When an In atom (bonded to 6 O at 2.09 to 2.58 Å) in a-InGaO (In:Ga = 1:2) (defect-free quenched configuration #4) is calculated with LAK on r2SCAN geometries (remark: such values missed their lab check, which had only other elements; a learned potential made the glass), the ¹¹⁵In quadrupole coupling C_Q (eQV_zz/h) is 294 MHz.
We ran HSE06 (partly with r2SCAN force constants) + T-matrix and Boltzmann transport on As on O's site in monoclinic HfO2 (P21/c) (threefold O site, charge +1, As relaxed off the site, like an interstitial beside a vacancy, no free-carrier scattering, 1e20 defects/cm³) (remark: the same calculation in r2SCAN missed its lab check on dopants that give free carriers; the defect's scattering is probably a little low; the host's anharmonic force constants fit less well than usual) and found that its mean phonon-defect scattering rate τ⁻¹ at a frequency of 1.5 THz is 23 ns⁻¹, its mean phonon-defect scattering rate τ⁻¹ at a frequency of 2 THz is 100 ns⁻¹, its mean phonon-defect scattering rate τ⁻¹ at a frequency of 3 THz is 91 ns⁻¹, its mean phonon-defect scattering rate τ⁻¹ at a frequency of 4 THz is 99 ns⁻¹, its mean phonon-defect scattering rate τ⁻¹ at a frequency of 6 THz is 140 ns⁻¹ and its mean phonon-defect scattering rate τ⁻¹ at a frequency of 8 THz is 130 ns⁻¹.
We ran RPBE//r2SCAN+rVV10 on the reaction Cl* → Cl(g) (desorption of a radical) at a surface Ga atom on otherwise clean GaAs(001) with the α variant of the centred 4×4 reconstruction (a neighbouring As bears nothing, the dimer is the middle one of its block, 1.28 nm² cell) (remark: not checked against measurements) and found that its E$_{des}$ is 2.92 eV.
When an O atom (bonded to 1 In, 1 Ga and 2 Zn at 1.90 to 2.17 Å) in a-InGaZnO (In:Ga:Zn = 5:1:3) (defect-free quenched configuration #6) is calculated with r2SCAN with semicore states (remark: such values missed their lab check; a learned potential made the glass), the ¹⁷O quadrupolar coupling constant C_Q is 2.86 MHz.
When the etch reaction CrF3(s) + 2 CH4(g) → CrF(CH3)2(g) + 2 HF(g) of CrF$_3$ bulk phase (R-3c) is calculated with ωB97M-V//r2SCAN+rVV10 (remark: only r2SCAN+rVV10 has a lab check's verdict), the ΔE$_{rxn}$ per atom removed (overall reaction) is 6.82 eV.
We ran ωB97X-D3(BJ) on the transition state of the gas-phase oxidative addition Rh(Me-amd)(CO)2 + H2S → RhH(Me-amd)(SH)(CO)2 (singlet path; Me-amd: N,N'-dimethylacetamidinate) and found that its imaginary frequency ν‡ (absolute value) is 640 cm-1 and its sum of Hirshfeld atomic charges Σq over the fragment from reactant 1 is 0.10 e.
We ran r2SCAN+rVV10 + harmonic transition-state theory on rescaled r2SCAN geometries and vibrations on interstitial F (F$_{i}$) diffusion in Zr (P6$_3$/mmc) (slowest diffusion direction, almost isotropic) (remark: not checked against measurements) and found that its base-10 logarithm of the diffusivity D (m²/s) at 100 °C is -25.0, its base-10 logarithm of the diffusivity D (m²/s) at 400 °C is -16.7, its base-10 logarithm of the diffusivity D (m²/s) at 800 °C is -12.8, its Arrhenius activation energy E$_a$ of diffusion at 400 °C is 1.38 eV and its log10 of the diffusion pre-exponential factor D$_0$ (m²/s) at 400 °C is -6.4.
We ran ωB97M-V/SMD//B3LYP-D4 with no outer waters on [Mg(SO$_4$)(OH)(H$_2$O)$_4$]⁻ in aqueous solution (octahedral, singlet, ligand bound by 1 sulfuryl O; ligand, in any protonation state: sulfate) and found that its net atomic charge of magnesium from intrinsic atomic orbitals is 1.65 e, its q$_{IAO}$(SO$_4$ ligand) is -1.75 e, its IAO group charge averaged over the water ligands is -0.01 e, its partial charge on the hydroxide ligand from intrinsic atomic orbital analysis is -0.84 e and its intrinsic atomic orbital (IAO) charge of the most positive hydrogen is 0.429 e.
We ran RPBE on Al diffusion along the Σ13 (320)[001] symmetric tilt grain boundary in fcc Cu (remark: the same calculation in r2SCAN missed its lab check) and found that its Al_Cu–V_Cu pair migration barrier along [001] is 0.55 eV, its Al_Cu–V_Cu pair migration barrier along [2$\bar{3}$0] is 1.12 eV, its barrier to aluminum migration by an interstitial or interstitialcy mechanism along [001] is 0.82 eV and its barrier to aluminum migration by an interstitial or interstitialcy mechanism along [2$\bar{3}$0] is 1.21 eV.
When a Ga atom (bonded to 4 O; to 5 O without the defect; 2.38 Å from the defect) at an O vacancy (charge 0; the missing O was bonded to 2 Ga and 1 Zn; nearest metals Zn at 1.5 Å, Ga at 1.9 Å, Ga at 2.4 Å, Ga at 2.9 Å and Zn at 3.2 Å) in a-GaZnO (Ga:Zn = 1:2) is calculated with DFT-r2SCAN (remark: not checked against measurements; a learned potential made the glass; includes a lasting rearrangement of the glass; with the core hole its sign may differ), the initial-state Ga 1s core-level shift (CLS) from the mean Ga binding energy in the defect-free film is 0.66 eV and the initial-state Ga 1s core-level shift (CLS) from the same atom's binding energy in the pristine structure is 0.55 eV.
When an O atom (bonded to 3 In and 1 Ga at 1.83 to 2.48 Å) in a-InGaZnO (In:Ga:Zn = 1:4:1) (defect-free quenched configuration #4) is calculated with r2SCAN with semicore states (remark: such values missed their lab check; a learned potential made the glass), the ¹⁷O quadrupolar coupling constant C_Q is -2.57 MHz.
When an ordered monolayer of the thiol C11H25NS (R-SH → RS* + ½ H2, R = 11-aminoundecyl) on bare Ir(111) (3.93 molecules per nm², 1 per cell) is calculated with rev-vdW-DF2 (remark: not checked against measurements; a thicker slab probably binds a little more strongly), the reaction energy per molecule relative to the uncoated surface and gas-phase molecules (negative = favorable) is -2.75 eV and the areal reaction energy ΔE/A (uncoated surface and gas as reference, ΔE < 0 favorable) is -10.8 eV/nm².
We ran r2SCAN+rVV10 with HSE06 band edges on interstitial W in orthorhombic Sb2Se3 (Pnma) (in the growth that favours it most, with chemical potentials relative to the elements of -0.88 eV for W) (remark: a lower state may be missing; an unsure finite-size correction; not checked against measurements) and found that its defect formation energy ΔH$_D$,q (q = +6, E$_F$ = E$_V$) is -0.82 eV.
When an O atom (bonded to 4 In at 2.10 to 2.32 Å) in a-InGaZnO (In:Ga:Zn = 3:2:1) (defect-free quenched configuration #6) is calculated with LAK on r2SCAN geometries (remark: such values missed their lab check; a learned potential made the glass), the ¹⁷O quadrupolar coupling constant C_Q is 1.23 MHz.
We ran r2SCAN+rVV10 on the band of the rock of CH2 bonded to C and N (mixed with the rock of CH3 bonded to C; the lower in wavenumber of 2 such; one mode per cell) at the reacting site before the step N-Hf(NH2)(NEtMe)2* + NH3 → N-Hf(NH2)2(NEtMe)* + HNEtMe (earlier: Hf(NEtMe)4 binds at N-H and loses NEtMe as HNEtMe, then NH3 replaces the grafted group's NEtMe with NH2, releasing HNEtMe) on NH$_2$/NH-terminated β-Si$_3$N$_4$(0001) (6.0 NH$_2$ nm⁻², 6.0 NH nm⁻²) (cell area 1.5 nm²) (remark: such values missed their lab check in r2SCAN+rVV10) and found that its vibrational frequency in the harmonic approximation is 803 cm-1 and its harmonic wavenumber after deuteration (H → D) is 590 cm-1.
When an As dangling bond (backed by one Al, one Ga and one In) with added OH (charge -1; spin moment 1 μB; 0.1 Å into the In0.5Ga0.5As from the interface; nearest its centre are H at 1.2 Å, O at 1.3 Å and Al at 1.7 Å) in a stack of Al$_2$O$_3$ on In$_{0.5}$Ga$_{0.5}$As(001) with As termination is calculated with PBEsol on HSE06 geometries (remark: atoms' shifts narrowly missed their lab check; one small model of the interface; the alloy is an ordered stand-in; the passivant doesn't stay bonded at the defect; the defect has rebonded away from its first site), the initial-state shift in the 2p binding energy of one aluminum atom caused by the defect centered 3.3 Å away is -0.17 eV, the initial-state shift in the 1s binding energy of one oxygen atom caused by the defect centered 3.6 Å away is -0.32 eV, the initial-state shift in the 2p binding energy of one aluminum atom caused by the defect centered 3.7 Å away is -0.09 eV, the initial-state shift in the 3d binding energy of one indium atom caused by the defect centered 3.7 Å away is -0.02 eV, the initial-state shift in the 3d binding energy of one arsenic atom caused by the defect centered 3.8 Å away is -0.01 eV and the initial-state shift in the 2p binding energy of one aluminum atom caused by the defect centered 3.9 Å away is -0.07 eV.
When the elementary reaction SiH$_3$Cl* → SiH$_3$* + Cl* on the Si-terminated (111) surface of C54-phase TiSi$_2$ at a preadsorbed I coverage of 5.9 nm⁻² (surface cell area 1.36 nm²) is calculated with harmonic transition-state theory on rev-vdW-DF2 (remark: this method missed its lab check on clean surfaces' barriers; the layer has a lower arrangement that the search missed; the surface itself rearranges; the path may rise further; only an estimate, as no saddle converged), the decadic logarithm of the forward rate coefficient in s⁻¹ at 200 °C is 5.1, the decadic logarithm of the forward rate coefficient in s⁻¹ at 300 °C is 6.1, the decadic logarithm of the forward rate coefficient in s⁻¹ at 400 °C is 6.8 and the log₁₀ of the reaction probability per gas-surface collision at 300 °C, without blocking by the layer is -6.3.
When Sc at the Σ3 CSL twist boundary on the (110) plane of bcc Mo (substitutional solute on the Mo site, 4.75 atoms nm⁻²) is calculated with LAK + Landauer transport (remark: the same calculation in r2SCAN missed its lab check on pure metals' clean boundaries; the solute hardly binds there; the solute's site lies off the boundary plane; the solute changed the boundary's structure; may not be converged), the change in specific resistance relative to the clean grain boundary is 0.427 fΩ m², the RA is 1.22 fΩ m², the R̄ is 57.5 % and the areal Landauer conductance is 0.4721 ×10¹⁵ S/m².
We ran DFT-r2SCAN on an O atom (bonded to 4 In; 2.74 Å from the defect) at interstitial H (charge +1; as a hydroxyl; nearest metals Zn at 2.5 Å, Zn at 2.5 Å, In at 2.7 Å, In at 2.7 Å and In at 2.8 Å) in a-InZnO (In:Zn = 5:1) (remark: not checked against measurements; a learned potential made the glass; without the cell's charged background, about 0.2 eV higher per unit of positive charge; with the core hole its sign may differ) and found that its initial-state O 1s core-level shift (CLS) from the mean O binding energy in the defect-free film is -0.11 eV and its initial-state O 1s core-level shift (CLS) from the same atom's binding energy in the pristine structure is -0.19 eV.
When titanium silicide (Ti$_5$Si$_3$) (P6$_3$/mcm) (Mn$_5$Si$_3$ structure, sheared on the (01$\bar{1}$0) plane in the [2$\bar{1}$$\bar{1}$0] direction, all other stresses zero) is calculated with DFT-r2SCAN (remark: run without spin, though a magnetic state lies lower at the highest stress), the Cauchy shear stress at 1.4% shear strain is 1.28 GPa, the Cauchy shear stress at 3.5% shear strain is 3.22 GPa, the Cauchy shear stress at 7% shear strain is 6.51 GPa, the Cauchy shear stress at 10.5% shear strain is 9.80 GPa, the Cauchy shear stress at 14% shear strain is 13.0 GPa and the Cauchy shear stress at 17.5% shear strain is 16.0 GPa.
When interstitial B in Ni (Fm-3m) (ferromagnetic, most stable site, B next to 6 Ni, B taken from α-rhombohedral B) is calculated with PBEsol on rescaled RPBE geometries (remark: the same calculation in RPBE missed its lab check on heats of solution), the E$_{sol}$ (no ZPE) is 0.17 eV.
When a Si vacancy with added 4 H near the interface of HfSiO4 on Si(001) (3.1 Å into the Si from interface 1, the upper (001) face of Si against HfSiO4) is calculated with DFT-HSE06 (remark: one site in one model), the total spin magnetic moment (q = 0) is 0.00 μB.
When gaseous LaCp2 (name: bis(cyclopentadienyl)lanthanum) is calculated with binary-encounter-Bethe (BEB) theory on G0W0 levels//ωB97X-D3(BJ) (remark: not checked against measurements), the electron-impact TICS at 8 eV is 2.06 Å², the electron-impact TICS at 10 eV is 4.31 Å², the electron-impact TICS at 12 eV is 6.53 Å², the electron-impact TICS at 15 eV is 10.7 Å², the electron-impact TICS at 20 eV is 17.1 Å² and the electron-impact TICS at 30 eV is 25.9 Å².
When the gas-phase formation of RhH$_3$ and BH$_2$Cl from RhH$_2$Cl and BH$_3$ via ligand exchange is calculated with PW6B95-D3(BJ)//ωB97X-D3(BJ) (remark: not checked against measurements), the reaction enthalpy ΔH$_r$ (298 K) is -62.2 kJ/mol.
We ran optB86b-vdW on a bilayer of ZrSSe (S-Zr-Se from the bottom) on ZrS2 sliding from AbC AcB to AbC BaC stacking (sites lettered from the bottom, anions in capitals, strained to a common lattice) (remark: not checked against measurements) and found that its cell parameter a is 3.680 angstrom, its change in the electrostatic potential discontinuity, top-side minus bottom-side vacuum is -68.0 mV and its switchable vertical polarization in 2D (half the absolute difference in areal dipole density between the two states) is 0.301 pC/m.
We ran ωB97M-V/SMD//B3LYP-D4 on neutral hydrolysis of the Si–C bond of the SiC or SiCO model cluster Si(OH)$_3$-CH$_2$SiH$_3$ in water (in neat water with 6 additional explicit waters, associative route) (remark: this method missed its lab check; in ωB97M-V/SMD it lies below a neighboring minimum, so is no barrier from that side) and found that its relative Gibbs energy of TS1 (Si-O formation, 25 °C, separated reactants taken as zero) is 60.9 kJ/mol.
When Hf$_{Al}$–N$_{i}$ in wurtzite AlN (P6$_3$mc) (charge +1, spin 1/2, about C1 symmetry, nucleus: N with 1 N at 1.34 Å, 2 Al at 1.86 to 1.93 Å and 1 Hf at 2.14 Å, part of the defect, 1.34 Å from the atom with the most spin) is calculated with PBEsol on HSE06 geometries, the ¹⁴N isotropic hyperfine coupling constant is 4.37 MHz, the nitrogen-14 anisotropic hyperfine parameter (A∥ − a)/2 is 15.1 MHz, the ¹⁴N NQCC is -3.03 MHz and the net unpaired spin inside the atomic Voronoi polyhedron is 0.266 electrons.
When N on the O site near the interface of SiO$_2$ on Si$_3$N$_4$ (a-SiO$_2$ side, 0.3 Å from interface 2, site with 2 Si nearest neighbors) is calculated with DFT-HSE06 (remark: one site in one model), the total spin magnetic moment (q = -1) is 0.00 μB, the shortest bond distance from the N atom, to a neighbouring Si, charge state -1 is 1.658 angstrom and the intrinsic atomic orbital charge, N atom, q = -1 is -1.15 e.
When gaseous ZnF2 (name: zinc difluoride) is calculated with binary-encounter-Bethe (BEB) theory on G0W0 levels//ωB97X-D3(BJ) (remark: not checked against measurements), the electron-impact TICS at 15 eV is 0.0759 Å², the electron-impact TICS at 20 eV is 0.899 Å², the electron-impact TICS at 30 eV is 2.44 Å², the electron-impact TICS at 50 eV is 4.13 Å², the electron-impact TICS at 70 eV is 4.89 Å² and the electron-impact TICS at 100 eV is 5.32 Å².
We ran PBE0-D3(BJ)//ωB97X-D3(BJ) on the gas-phase dissociative ionization e⁻ + W(CO)4(py) → W(CO)3(py)⁺ + CO + 2 e⁻ (py: pyridine) (remark: not checked against measurements) and found that its thermochemical threshold at 0 K is 8.81 eV.
When an N atom (in C6H18HfN3; bonded to 2 C and Hf; one of 3 alike) of the adsorbed product of the step O-H* + Hf(NMe2)4 → O-Hf(NMe2)3* + HNMe2 on hydroxylated wurtzite ZnO(10$\bar{1}$0), with 3.0 terminal OH, 3.0 bridging OH and 3.0 H$_2$O per nm² of surface (surface coverage 0.75 nm⁻²) is calculated with r2SCAN on r2SCAN+rVV10 geometries (remark: the product may have lower forms), the ground-state partial charge on N from Bader analysis is -1.28 e, the N Bader charge (core-hole state, incl. hole charge) is -1.19 e, the screening electrons gained by the adsorbate with the core hole (Bader count, which overstates charge transfer) is 0.12 and the initial-state N 1s CLS range over like atoms (max − min) is 0.12 eV.
When a cluster of 5 bismuth atoms on adsorbate-free CoSi$_2$(111) whose surface is a Si-Co-Si trilayer (before reaction with the surface) is calculated with r2SCAN+rVV10 (remark: this method missed its lab check; a larger cell may hold a lower, longer shape), the E$_{upright}$/heaped − E$_{flat}$ is 0.61 eV.